Formula  System  Functional  Remark  (0/-2) charge transition level below the CBM [eV]  (0/-2) charge transition level above the VBM [eV]
oxygen interstitial in low-density a-InGaZnO₄ with a density of 5.24 g cm⁻³  site where it relaxes to a peroxide ion in the 0 charge state, with one O coordinated to In at 2.18 and 2.21 Å and the other to Ga at 1.96 Å and In at 2.22 Å  DD-PBE0  a learned potential made the glass; not checked against measurements, and a related check on crystals missed; one site in one model  1.86  1.95